Crystal; Symmetry; Functional; ΔEf [eV atom⁻¹]
FeHfNS2; P-3m1; r2SCAN+rVV10; -1.21
ordered Zr2.5Ti0.5N; Pmma; r2SCAN; -1.04
ZnZrTe3; Pnma; r2SCAN+rVV10; -0.80
Pb3TiO4; P4_2/mbc; r2SCAN+U+rVV10; -1.52